Calculated properties

compound	space group	functional	result
BaPtB2O6	R-3	r²SCAN	rms displacement of O along c at 298 K 0.108 Å; root mean square atomic displacement (O, ⊥ c, 298 K) 0.081 Å
PdSe2O5	C2/c	r²SCAN+rVV10	√⟨u_a²⟩ of Pd at 298 K 0.096 Å; rms displacement of Pd along the b axis at 298 K 0.094 Å; rms displacement of Pd along c at 298 K 0.113 Å; √⟨u_a²⟩ of Se at 298 K 0.097 Å; rms displacement of Se along the b axis at 298 K 0.094 Å; rms displacement of Se along c at 298 K 0.114 Å
Al5Ba4	P63/mmc	r²SCAN	rms displacement of Ba along c at 298 K 0.123 Å; root mean square atomic displacement (Ba, ⊥ c, 298 K) 0.116 Å; rms displacement of Al along c at 298 K 0.106 Å; root mean square atomic displacement (Al, ⊥ c, 298 K) 0.111 Å
ordered Sr0.625Ca0.375Te	R-3m	r²SCAN+rVV10	rms displacement of Sr along c at 298 K 0.108 Å; root mean square atomic displacement (Sr, ⊥ c, 298 K) 0.107 Å; rms displacement of Ca along c at 298 K 0.112 Å; root mean square atomic displacement (Ca, ⊥ c, 298 K) 0.113 Å; rms displacement of Te along c at 298 K 0.103 Å; root mean square atomic displacement (Te, ⊥ c, 298 K) 0.103 Å
2H delafossite cuprous chromite	-	r²SCAN+U	rms displacement of Cu along c at 298 K 0.058 Å; root mean square atomic displacement (Cu, ⊥ c, 298 K) 0.115 Å; rms displacement of Cr along c at 298 K 0.061 Å; root mean square atomic displacement (Cr, ⊥ c, 298 K) 0.058 Å; rms displacement of O along c at 298 K 0.062 Å; root mean square atomic displacement (O, ⊥ c, 298 K) 0.071 Å
CrGaPt2O8	Cmmm	r²SCAN	√⟨u_a²⟩ of Pt at 298 K 0.052 Å; rms displacement of Pt along the b axis at 298 K 0.045 Å; rms displacement of Pt along c at 298 K 0.041 Å; √⟨u_a²⟩ of Ga at 298 K 0.072 Å; rms displacement of Ga along the b axis at 298 K 0.057 Å; rms displacement of Ga along c at 298 K 0.055 Å
GaLi5S4	P21/m	r²SCAN	√⟨u_a²⟩ of S at 298 K 0.107 Å; rms displacement of S along the b axis at 298 K 0.112 Å; rms displacement of S along c at 298 K 0.115 Å
CuSr2Si2O7	P-421m	r²SCAN	rms displacement of Sr along c at 298 K 0.094 Å; root mean square atomic displacement (Sr, ⊥ c, 298 K) 0.099 Å; rms displacement of Cu along c at 298 K 0.148 Å; root mean square atomic displacement (Cu, ⊥ c, 298 K) 0.084 Å; rms displacement of Si along c at 298 K 0.073 Å; root mean square atomic displacement (Si, ⊥ c, 298 K) 0.082 Å
Co2K3F7	C2	r²SCAN+U	√⟨u_a²⟩ of K at 298 K 0.110 Å; rms displacement of K along the b axis at 298 K 0.128 Å; rms displacement of K along c at 298 K 0.128 Å; √⟨u_a²⟩ of Co at 298 K 0.083 Å; rms displacement of Co along the b axis at 298 K 0.077 Å; rms displacement of Co along c at 298 K 0.077 Å
CaTe2O5	P21/c	r²SCAN	√⟨u_a²⟩ of Ca at 298 K 0.120 Å; rms displacement of Ca along the b axis at 298 K 0.105 Å; rms displacement of Ca along c at 298 K 0.095 Å; √⟨u_a²⟩ of Te at 298 K 0.101 Å; rms displacement of Te along the b axis at 298 K 0.106 Å; rms displacement of Te along c at 298 K 0.101 Å
gallium phosphide	P42/mnm	r²SCAN	rms displacement of Ga along c at 298 K 0.084 Å; root mean square atomic displacement (Ga, ⊥ c, 298 K) 0.091 Å; rms displacement of P along c at 298 K 0.081 Å; root mean square atomic displacement (P, ⊥ c, 298 K) 0.085 Å
Cu2InGaSe4	I-42m	r²SCAN	rms displacement of Se along c at 298 K 0.098 Å; root mean square atomic displacement (Se, ⊥ c, 298 K) 0.100 Å